Crystal  Symmetry  Functional  Result  experiment
TiSe₅(011) surface  Fmm2, no. 42  r2SCAN+D4  γ_surf 0.23 J/m^2  -
rock-salt SnS  Fm-3m  r²SCAN  E_f -0.39 eV per atom  SnS (Pnma): formation enthalpy = -100 kJ/mol (298 K)
CaHgO₂  C2/m, no. 12  r2SCAN+rVV10  shear modulus of elasticity 21 GPa; elastic modulus 55 GPa  -
BiSeCl  Pnma, no. 62  r2SCAN+rVV10  E_f -0.81 eV per atom  -